Within PBEsol on HSE06 geometries, an N dangling bond (backed by two Si) (charge 0; spin moment 1 μB; 3.3 Å into the amorphous Si3N4 from the interface at the metal face (0001) of Al0.25Ga0.75N; nearest its centre are N at 0.0 Å, Si at 1.7 Å and Si at 1.7 Å) in a stack of Si3N4 on polar-face Al0.25Ga0.75N (remark: atoms' shifts narrowly missed their lab check; one small model of the interface) is found to have a defect-induced chemical shift of the nitrogen 1s binding energy (initial state, one atom, lower-valued of 2 environments at 2.8 Å from the defect centre) of -0.05 eV, a change in N 1s binding energy on introducing the defect (initial-state model, single atom, higher in value of 2 kinds of site 2.8 Å from the defect centre) of 0.01 eV, a defect-induced chemical shift of the nitrogen 1s binding energy (initial state, one atom, lower-valued of 2 environments at 3.1 Å from the defect centre) of -0.05 eV, a change in N 1s binding energy on introducing the defect (initial-state model, single atom, higher in value of 2 kinds of site 3.1 Å from the defect centre) of 0.03 eV, an initial-state N 1s binding energy shift due to the defect, for a single atom 3.2 Å from the defect centre of -0.23 eV and a defect-induced Si 2p core-level binding energy shift (initial-state approximation, mean of 2 atoms at 3.4 Å from the defect centre) of 0.01 eV.
Within r²SCAN+rVV10, tetragonal (P42/nmc) HfO2 with Al on 6.25% of the cation sites and compensating vacancies on 1.56% of the O sites (clamped to the polar phase's (111) plane at -2% biaxial strain, in its own lowest orientation, one quasi-random Hf30Al2O63 cell) (remark: not checked against measurements; the tetragonal cell is distorted, and is tetragonal only on average) is found to have a shortest lattice parameter of the pseudocubic cell of 5.032 Å, an intermediate-length cell edge in the pseudocubic setting of 5.043 Å and a length of the longest pseudocubic cell edge of 5.165 Å.